Simulation summary

We ran r2SCAN+rVV10 on LuNi(010) surface (space group Pnma) (4.0 Å film) and found that its surface energy is 1.70 J/m2.
We ran optPBE-vdW on Ge-site P (P_Ge) (site 2 of 3) in ordered Sn0.4Ge0.6 (space group C2/m) (1 in 18) and found that its density of states within about 0.4 eV of the Fermi level is 0.182 states/eV per atom.
We ran SCAN+rVV10 on a two-dimensional crystal of ordered Hf0.5Ti0.5S2 (space group C2/m) (2 layers) and found that its ionization energy is 6.38 eV.
We ran r2SCAN on Ga-site In (In_Ga) (4-fold site) in Y2Pt4Ga3Si (space group C222) (1 in 9) and found that its density of states within about 0.4 eV of the Fermi level is 0.401 states/eV per atom.
We ran PBEsol on a neutral Al vacancy (next to 6 Al and 6 Ti) in Ti3Mo2Al2C3 (space group R3m) (40-atom cell) and found that its density of states within about 0.4 eV of the Fermi level is 0.538 states/eV per atom.
When a neutral Pt vacancy (site 1 of 4) in Sr3YPt8 (space group Cm) (36-atom cell) is calculated with PBEsol, the density of states within about 0.4 eV of the Fermi level is 0.586 states/eV per atom.
When K-site Ba (Ba_K) in K2LiScCl6 (space group I4/m) (1 in 10) is calculated with PBEsol, the substitution energy is -0.56 eV.
When Hf2ZrSe6 (space group C2/m) is calculated with r2SCAN+rVV10, the calculated smallest direct gap is 0.771 eV.
When Cr-site Au (Au_Cr) in C11b Cr2Al (1 in 18) is calculated with HSE06, the density of states within about 0.4 eV of the Fermi level is 0.414 states/eV per atom.
When Ra2AsI(11-20) surface (space group R-3m) (9.8 Å film) is calculated with HSE06, the surface energy is 0.47 J/m2.
We ran PBEsol on a neutral Zn-on-Sn antisite defect (Zn_Sn) in MgSnZn2O4 (space group Cm) (32-atom cell, from the pure elements) and found that its defect formation energy is -1.21 eV.
When the (101) surface of Co2Cu5 (space group I4/mmm) (10.0 Å film) is calculated with r2SCAN+rVV10, the density of states within about 0.2 eV of the Fermi level is 0.460 states/eV per atom, the spin polarisation near the Fermi level is -33.90 % and the largest spin moment on one atom is 2.094 μB.